According to DFT (r2SCAN), VCo<sub>7</sub> (No. 225) has an elastic constant (C11) of 252 GPa, an elastic constant (C12) of 143 GPa and an elastic constant (C44) of 161 GPa.
At the r2SCAN+U level, BaMn2FeSi2O9 (C2) shows an elastic constant (C46) of -12.2 GPa.